Simulation summary

## reaction Ru(C2H5)Cp(CO)2* → Ru(cyclo[CCHCHCHCH])(C2H5)(CO)2* + H* on Ru(10-15) precovered with 4.1 C2H5 per nm², slab area 1.69 × 10⁻¹⁴ cm² per cell
RPBE//rev-vdW-DF2 results
remark: the barrier may be far too high, as the path may not begin at the reactant's lowest pose; it binds differently on the clean surface
energy of the transition state less that on the clean surface, both relative to the gas: 2.90 eV